According to r2SCAN+rVV10//rev-vdW-DF2, anti-CdI2-type Ti2O (P-3m1) (remark: not checked against measurements) has a formation enthalpy of -2.04 eV/atom.
According to RPA@PBEsol//rev-vdW-DF2, MnP-type nickel monosilicide (Pnma) (remark: not checked against measurements; counts from a ferromagnet, for which the RPA is doubtful) has a formation enthalpy of -0.40 eV/atom. As measured, NiSi (Pnma) has a formation enthalpy of -20.5 kcal/mol (298 K, listed as formation energy).